At the Boltzmann equation in the hybrid HSE06 level, InNbO<sub>4</sub> in P2/c (temperature: 300) shows an average lattice thermal conductivity at 300 K from the Boltzmann transport equation (HSE06) of 9.18 W/m-K, a smallest principal value of the HSE06 BTE lattice thermal conductivity tensor at 300 K of 6.38 W/m-K, a κ<sub>L</sub>,max/κ<sub>L</sub>,min at 300 K (HSE06, BTE) of 1.84, a mean relative phonon linewidth at 300 K (BTE, HSE06) of 1.80 % and a κ<sub>C</sub>/(κ<sub>P</sub> + κ<sub>C</sub>) at 300 K (phonon BTE, HSE06) of 4.33 %.

According to the Bethe-Salpeter equation (on r²SCAN's bands, from HSE06's gap), Pb(BF4)Cl in Pmn21 (gap: HSE06) has an optical gap (first bright exciton, based on the HSE06 fundamental gap) of 4.84 eV.

According to r2SCAN meta-GGA, cubic perovskite BaNbO3 in Pm-3m has a root-mean-square band velocity at E<sub>F</sub> of 6.82 10⁵ m/s.

According to r2SCAN meta-GGA, the (010) surface of ZnBe2S3 in Cc has an ionisation energy of 6.51 eV.

At the r²SCAN+rVV10 level, As<sub>2</sub>Ba<sub>2</sub>OSr<sub>2</sub> in I4/mmm shows a BTE-calculated LTC along the a axis at 300 K using r2SCAN of 1.96 W/m-K, a BTE-calculated b-direction phonon thermal conductivity κ<sub>ph</sub> at 300 K in r2SCAN of 1.96 W/m-K, a κ<sub>L</sub>,c(300 K) from DFT (r2SCAN) + phonon BTE of 1.39 W/m-K, a Λ<sub>50</sub> at 300 K (phonon BTE, r2SCAN) of 28.5 nm, a κ<sub>L</sub> (avg., isotopically pure, 300 K, r2SCAN-BTE) of 1.77 W/m-K and a four-phonon contribution to the total scattering rate of heat-carrying phonons at 300 K (BTE, r2SCAN) of 14.1 %.

According to r2SCAN meta-GGA, the GdLa<sub>2</sub>O<sub>3</sub> (0001) surface in P-3m1 has a surface energy of 0.98 J/m2.

At the r²SCAN+U level, BaCr<sub>2</sub>O<sub>14</sub>P<sub>4</sub> in P-1 shows an average volume per atom of 13.2 Å³ per atom.

According to r²SCAN+rVV10, the Hg<sub>4</sub>SSe<sub>3</sub> (010) surface in Pmn2<sub>1</sub> (remark: perhaps lowered by a distortion) has a surface energy of 0.27 J/m2.